DFT results

[GW (G0W0@r²SCAN)] Na4CaBi2 (R-3m, #166), start: r²SCAN: theoretical band-gap energy = 0.8 eV
[r²SCAN+rVV10] NiSe6I2 (P-1, #2): hole effective mass in the heaviest direction = 7.08 m_e, vertical energy spacing from the valence band edge to the next band below = 0.49 eV, minimum interband spacing to the next-higher band over near-edge electron states = 0.93 eV, closest approach in energy of the top valence band to the next lower band around the VBM = 0.18 eV, averaged effective mass of the heavier carrier type (electron or hole) = 1.70 m_e
[r²SCAN, from the optical spectrum] Ba2SrO2 (P-3m1, #164): plasma frequency ωp of the free electrons = 2.61 eV
[a fit to the RPA's screening (on r²SCAN's bands)] Cs2TlBiCl6 (Fm-3m, #225): screening wavenumber = 1.12 Å⁻¹
[r2SCAN meta-GGA] Rb5TaCu2P4 (P-1, #2): volumetric mass density = 4.04 g cm⁻³, energy above the convex hull of competing phases = 22 meV/atom, cohesive energy per atom = 3.25 eV atom⁻¹
[r2SCAN meta-GGA] LuSF (R-3m, #166): theoretical band-gap energy = 2.7 eV
[r2SCAN meta-GGA] Ti2CN (P4/mmm, #123): V/N = 10 Å3/atom
[r2SCAN meta-GGA] Lu3Ru3GeAs2 (P3m1): total magnetic moment per atom = 0.0 Bohr magnetons per atom
[HSE06 hybrid DFT] Cs2PdSe2 (Cmc21, #36): theoretical minimum direct band gap = 2.28 eV
[r2SCAN meta-GGA] K2Hg3Se (P-62m, #189): V/N = 30 Å3/atom
[r2SCAN meta-GGA] KTl4 (I4/mmm): volumetric mass density = 8.18 g cm⁻³, energy above the convex hull of competing phases = 20 meV/atom, cohesive energy per atom = 1.93 eV atom⁻¹, DOS at EF = 0.40 per eV per atom
[HSE06 hybrid DFT] Li5CdO3 (P2/c, #13): theoretical band-gap energy = 1.8 eV